| compound | space group | theory | MCA constant [MJ/m³] | magnetocrystalline anisotropy energy [meV per magnetic atom] |
|---|---|---|---|---|
| NiRh4Pd | P4/mmm | r2SCAN + spin-orbit coupling | -0.66 | -0.11 |
| LaCo2GaC | Cmcm | r2SCAN + spin-orbit coupling | 0.27 | 0.065 |